First-principles data

| formula | space group | case | theory | ionization energy [eV] |
|---|---|---|---|---|
| Cd3S2Te(11-20) | P3m1 | 10.7 Å film | vdW-DF-cx | 5.42 |